First-principles data

bare molybdenum(110), reaction Si(nPr)(OMe)3 → Si(nPr)(OMe)2* + OMe* (Si(nPr)(OMe)3 = trimethoxy(propyl)silane), 1.12 nm² cell, gas at 10 Pa by transition-state theory on r2SCAN+rVV10 (remark: this method missed its lab check on sticking probabilities; a lower path may exist; the adsorbed molecule has a nearly broken bond) -> lg(r_net / s⁻¹) per site, competing pathways excluded, T = 150 °C 4.3, lg(r_net / s⁻¹) per site, competing pathways excluded, T = 250 °C 4.3, lg(r_net / s⁻¹) per site, competing pathways excluded, T = 350 °C 4.2, lg(r_net / s⁻¹) per site, competing pathways excluded, T = 450 °C 4.0
bare Ru(0001), reaction MoCl5 → MoCl5* (between the inhibitors) at a full inhibitor layer of ethanol (bound by EtOH → C2H5O* + ½ H2; 5.7 per nm²), 1.57 nm² cell, gas at 10 Pa by transition-state theory on r2SCAN+rVV10 (remark: not checked against measurements; from a constrained structure, not a true saddle; the adsorbed precursor is ionized, so this holds only at about one per cell; the inhibitors move aside, over an unknown barrier; the top may be a constrained point on the way into the layer; with estimated vibrations) -> lg(r_net / s⁻¹) per site, competing pathways excluded, T = 250 °C 4.1, lg(r_net / s⁻¹) per site, competing pathways excluded, T = 400 °C 4.1, lg(r_net / s⁻¹) per site, competing pathways excluded, T = 550 °C 3.7
amorphous Si3N4 with surface densities of 4.3 NH2 and 4.3 NH per nm², reaction NH2* + toluidine → C7H8N* + NH3 (toluidine = p-toluidine), 1.16 nm² cell, gas at 10 Pa by transition-state theory on r2SCAN+rVV10 (remark: this method missed its lab check on sticking probabilities; crowded by its periodic images; its edge-sharing tetrahedra may be unusually reactive; one patch of a glass that a learned potential made; the slab has a lower form; with estimated vibrations) -> lg(r_net / s⁻¹) per site, competing pathways excluded, T = 150 °C -13.8, lg(r_net / s⁻¹) per site, competing pathways excluded, T = 250 °C -11.5, lg(r_net / s⁻¹) per site, competing pathways excluded, T = 350 °C -9.9, lg(r_net / s⁻¹) per site, competing pathways excluded, T = 450 °C -8.8
bare tungsten(110), reaction [C5H7O2]* + Mo(NMe2)4 → NMe2* + [C5H7O2]Mo(NMe2)3* (Mo(NMe2)4 = tetrakis(dimethylamido)molybdenum) at a full inhibitor layer of acetylacetone (enol) (bound by Hacac → C5H7O2* + ½ H2; 2.7 per nm²), less one molecule per cell,, 1.48 nm² cell, gas at 10 Pa by transition-state theory on rev-vdW-DF2//r2SCAN+rVV10 (remark: not checked against measurements; from a constrained structure, not a true saddle; its electronic state is in doubt; with estimated vibrations) -> lg(r_net / s⁻¹) per site, competing pathways excluded, T = 150 °C -25.7, lg(r_net / s⁻¹) per site, competing pathways excluded, T = 250 °C -22.0, lg(r_net / s⁻¹) per site, competing pathways excluded, T = 350 °C -19.4
methylated amorphous SiO2 with 2.8 Si-CH3/nm² and 1.4 OH/nm² (model of SiOCH), reaction O-[C4H12NSi]* + RuCp2 → O-Ru(C5H5)* + [C4H12NSi]C5H5 (RuCp2 = bis(cyclopentadienyl)ruthenium) at a full inhibitor layer of bis(dimethylamino)dimethylsilane (bound by SiMe2(NMe2)2 + H* → SiC4H12N* + C2H7N; 0.7 per nm²), 1.45 nm² cell, gas at 10 Pa by transition-state theory on ωB97M-V//r2SCAN+rVV10 (remark: not checked against measurements; a higher saddle may lie on the way; one patch of a glass that a learned potential made; the slab may have a lower form; with estimated vibrations) -> lg(r_net / s⁻¹) per site, competing pathways excluded, T = 150 °C -38.2, lg(r_net / s⁻¹) per site, competing pathways excluded, T = 250 °C -30.5, lg(r_net / s⁻¹) per site, competing pathways excluded, T = 350 °C -25.6
a-HfO2 (6.7 OH/nm²), reaction [C4H7O2]* + HfCp(NMe2)3 → NMe2* + [C4H7O2]Hf(C5H5)(NMe2)2* (HfCp(NMe2)3 = (cyclopentadienyl)tris(dimethylamido)hafnium) at a full inhibitor layer of butanoic acid (bound by nPrCOOH + OH* → C4H7O2* + H2O; 5.0 per nm²), less one molecule per cell,, 1.19 nm² cell, gas at 10 Pa by transition-state theory on optB88-vdW//r2SCAN+rVV10 (remark: not checked against measurements; from a constrained structure, not a true saddle; one patch of a glass that a learned potential made; the final products' energy is unknown; with estimated vibrations) -> lg(r_net / s⁻¹) per site, competing pathways excluded, T = 150 °C -41.4, lg(r_net / s⁻¹) per site, competing pathways excluded, T = 250 °C -34.4, lg(r_net / s⁻¹) per site, competing pathways excluded, T = 350 °C -29.6
amorphous Al2O3 (7.2 OH per nm²) with Mo(NtBu)2(NMe2)2 chemisorbed at a surface O-H site as O-Mo(NtBu)2(NMe2)* after loss of one dimethylamine molecule, reaction Mo(NtBu)2(NMe2)* + H2 → MoH(NtBu)(NHtBu)(NMe2)*, 2.22 nm² cell, gas at 10 Pa by transition-state theory on r2SCAN+rVV10 (remark: not checked against measurements; one patch of a glass that a learned potential made; the precursor's own reaction is doubtful; the product can fall back, so it assumes a further step that takes 1 s; the slab has a lower form; with estimated vibrations) -> lg(r_net / s⁻¹) per site, competing pathways excluded, T = 150 °C -15.7, lg(r_net / s⁻¹) per site, competing pathways excluded, T = 250 °C -12.3, lg(r_net / s⁻¹) per site, competing pathways excluded, T = 350 °C -11.4, lg(r_net / s⁻¹) per site, competing pathways excluded, T = 450 °C -11.5
clean TiN(100) surface, reaction [C2HN3]H* + RuO4 → [C2HN3]ORuO2(OH)* at a full inhibitor layer of 1,2,4-triazole (bound by triazole → C2H2N3* + ½ H2; 5.6 per nm²), 1.78 nm² cell, gas at 10 Pa by transition-state theory on rev-vdW-DF2//r2SCAN+rVV10 (remark: not checked against measurements; with estimated vibrations) -> lg(r_net / s⁻¹) per site, competing pathways excluded, T = 150 °C -14.4, lg(r_net / s⁻¹) per site, competing pathways excluded, T = 250 °C -11.6, lg(r_net / s⁻¹) per site, competing pathways excluded, T = 350 °C -9.7
bare copper(111), reaction [C5H4N]* + HfCl4 → Cl* + [C5H4N]HfCl3* at a full inhibitor layer of pyridine (bound by pyridine → C5H4N* + ½ H2; 4.7 per nm²), less one molecule per cell,, 1.48 nm² cell, gas at 10 Pa by transition-state theory on r2SCAN+rVV10 (remark: not checked against measurements; from a constrained structure, not a true saddle; the product can fall back, so it assumes a further step that takes 1 s; with estimated vibrations) -> lg(r_net / s⁻¹) per site, competing pathways excluded, T = 150 °C -11.1, lg(r_net / s⁻¹) per site, competing pathways excluded, T = 250 °C -11.3, lg(r_net / s⁻¹) per site, competing pathways excluded, T = 350 °C -11.4
hydroxylated m-ZrO2(-111) with 4.5 bridging OH/nm², reaction Mo(MeCp)(CO)2(NO) → Mo(MeCp)(CO)(NO)* + CO (Mo(MeCp)(CO)2(NO) = dicarbonyl(methylcyclopentadienyl)(nitrosyl)molybdenum), 1.33 nm² cell, gas at 10 Pa by transition-state theory on rev-vdW-DF2//r2SCAN+rVV10 (remark: this method missed its lab check on sticking probabilities; a lower path may exist) -> lg(r_net / s⁻¹) per site, competing pathways excluded, T = 150 °C -5.2, lg(r_net / s⁻¹) per site, competing pathways excluded, T = 250 °C -4.6, lg(r_net / s⁻¹) per site, competing pathways excluded, T = 350 °C -4.2, lg(r_net / s⁻¹) per site, competing pathways excluded, T = 450 °C -3.9
a-Ta2O5 (4.7 OH/nm²), reaction SiMe3(NMe2) → SiMe3* + NMe2* (SiMe3(NMe2) = (dimethylamino)trimethylsilane), 1.27 nm² cell, gas at 10 Pa by transition-state theory on HSE06-D3(BJ)//r2SCAN+rVV10 (remark: r2SCAN+rVV10 missed its lab check on sticking probabilities; one patch of a glass that a learned potential made; the product can fall back, so it assumes a further step that takes 1 s; the slab has a lower form; with estimated vibrations) -> lg(r_net / s⁻¹) per site, competing pathways excluded, T = 150 °C 0.8, lg(r_net / s⁻¹) per site, competing pathways excluded, T = 250 °C -1.9, lg(r_net / s⁻¹) per site, competing pathways excluded, T = 350 °C -3.9, lg(r_net / s⁻¹) per site, competing pathways excluded, T = 450 °C -5.3
Cl-passivated Si(100)-2×1 with each dimer atom bonded to one Cl, reaction BCl3 → BCl2* + Cl* (opening one of the surface's Si-Si bonds), 1.18 nm² cell, gas at 10 Pa by transition-state theory on HSE06-D3(BJ)//r2SCAN+rVV10 (remark: r2SCAN+rVV10 missed its lab check on sticking probabilities; the product can fall back, so it assumes a further step that takes 1 s) -> lg(r_net / s⁻¹) per site, competing pathways excluded, T = 150 °C -33.7, lg(r_net / s⁻¹) per site, competing pathways excluded, T = 250 °C -28.9, lg(r_net / s⁻¹) per site, competing pathways excluded, T = 350 °C -26.2, lg(r_net / s⁻¹) per site, competing pathways excluded, T = 450 °C -24.3